Calculated properties

## V₂PdAg in C2/m, no. 12
MACE-MPA-0 (machine-learned potential) results
volume per atom: 14.9 A^3/atom

## Sr3Pd4Sb4 in Immm, neutral Pd interstitial, 33-atom cell, from the pure elements
DFT-PBEsol results
formation energy: 0.01 eV